Calculated properties

loss of cyclo[CCH2CH2CHCHCH2CH2CH] from adsorbed Rh(cyclo[CCH2CH2CHCHCH2CH2CH]), leaving adsorbed Rh and adsorbed cyclo[CCH2CH2CHCHCH2CH2CH], on rhodium(211) covered beforehand with 15.0 O per nm², supercell area of 1.07 nm²
functional: harmonic transition-state theory on r2SCAN+rVV10//rev-vdW-DF2
remark: the same calculation in rev-vdW-DF2 missed its lab check on clean surfaces' barriers; the surface itself rearranges; the search may have missed a lower arrangement of the layer; a lower path may have been missed; only an estimate, as no saddle converged; the slab's lower magnetic state isn't used
200 °C forward rate constant, log10(k/s⁻¹): -4.2
300 °C forward rate constant, log10(k/s⁻¹): -1.1
400 °C forward rate constant, log10(k/s⁻¹): 1.1